First-principles data

r2SCAN gives Sn impurity at the Σ7 (213̄0)[0001] symmetric tilt grain boundary in hexagonal close-packed Ru (preferred segregation site, areal solute density 1/0.61 nm⁻²) a nearest Ru neighbour distance from the Sn solute of 2.71 Å, a Bader charge of the Sn solute of 0.60 e and a Voronoi volume V_V of solute Sn of 17.6 Å3.